Simulation summary

NH2- and H-passivated Si(100)-2×1 (one of each per dimer, NH2 lining one side of the row and H the other), surface Si atom (bonded to H and 2 Si, and to O of the adsorbate; 1.6 Å below the adsorbate-free surface's top heavy atom) beside reacted H2O2 (split into H2O (with no bond to the surface) and O (on Si)), surface concentration Γ = 0.85 nm⁻² | HSE06 ΔSCF on r2SCAN+rVV10 geometries (remark: other products may be lower) | Si 2p3/2 core-electron binding energy (CEBE) from the adsorbate-free substrate's vacuum level on a scale anchored to one measured line: 104.64 eV | Si 2p3/2 BE shift from the substrate signal: 1.28 eV
α-cristobalite SiO2(101) surface with 4.9 single silanol groups per nm², Si atom (in C2H6NSi; bonded to H, N and C, and to O of the surface) of the adsorbed product of the step O-SiH(NMe2)2* → O-SiH(NMeCH2)* + HNMe2 (earlier: SiH(NMe2)3 binds at O-H and loses NMe2 as HNMe2), surface concentration Γ = 0.61 nm⁻² | HSE06 ΔSCF on r2SCAN+rVV10 geometries (remark: its lab check passed, but had no case like this; the product may have lower forms) | Si 2p3/2 core-electron binding energy (CEBE) from the adsorbate-free substrate's vacuum level on a scale anchored to one measured line: 107.60 eV | Si 2p3/2 BE shift from the substrate signal: -1.09 eV
bare NiSi(010), in the setting Pnma, whose b is the shortest axis, surface Si atom (bonded to 4 Ni and Si, and to F of the adsorbate; 0.1 Å above the adsorbate-free surface's top heavy atom; one of 2 alike) beside reacted MoF6 (split into F4Mo (on Ni and Si) and 2 × F (on Si)), coverage 0.89 per nm² | PBEsol ΔSCF on r2SCAN+rVV10 geometries (remark: its lab check passed, but had no case like this; the thin slab distorts; the surface is metastable, as it has a lower form; other products may be lower) | Si 2p3/2 core-level binding energy relative to EF (calibrated against one experimental peak): 100.26 eV | Si 2p3/2 BE shift from the substrate signal: 0.49 eV